{"compound": "TiS2", "space_group": "I4/m", "method": "HSE06 hybrid DFT", "calculated direct band gap [eV]": 1.106}